Crystal	Space group	Case	Theory	net magnetization [μB per atom]
IrBaK2O4	I-4m2	biaxial ε∥ = -2%, (001) plane	M06-SX	0.00
Co4WHf5	P4/mmm	-	MS-PBEl	0.36